PET-MAD-S 1.6 (machine-learned potential) run on RbRhS2 (R-3m) finished: formation energy = -0.95 eV/atom
PBEsol run on NbWRuC3 (Cm) finished: longitudinal speed of sound in a polycrystal = 7.658 km/s, transverse speed of sound in a polycrystal = 4.477 km/s, elastic Debye temperature = 678.8 K